Simulation summary

When antipolar orthorhombic (Pbca) Hf0.5Zr0.5O2 with Ti on 6.25% of the cation sites (clamped to the polar phase's (111) plane at +1% biaxial strain, in its own lowest orientation, one quasi-random Hf15Zr15Ti2O64 cell) is calculated with r²SCAN+rVV10, the V per cation is 33.43 Å3 and the σin-plane, mean (+ tensile, − compressive) is 5.2 GPa.
We ran r²SCAN+rVV10 on Pbcn-phase Hf0.5Zr0.5O2 (coherent with the (001) plane of the polar phase at 0% biaxial strain, in its own most stable orientation, one SQS supercell (Hf16Zr16O64)) and found that its V per cation is 37.11 Å3 and its σin-plane, mean (+ tensile, − compressive) is 4.7 GPa.
We ran r²SCAN+rVV10 on Pca2₁ Hf0.5Zr0.5O2 with 6.25% Gd on cation sites, compensated by vacancies on 1.56% of O sites ((001) film, -2% biaxial strain, Hf15Zr15Gd2O63 SQS cell, homogeneous polarization switching via the tetragonal phase) (remark: 4f levels left out) and found that its volume per cation site at the transition state is 33.03 Å3 and its calculated band gap (at the transition state) is 4.06 eV.
When tetragonal (P42/nmc) ZrO2 with La on 12.5% of the cation sites and compensating vacancies on 3.12% of the O sites, with the dopants clustered on neighbouring sites (fully relaxed Zr28La4O62 supercell) is calculated with r²SCAN+rVV10 (remark: the tetragonal cell is distorted, and is tetragonal only on average), the V per cation is 35.04 Å3.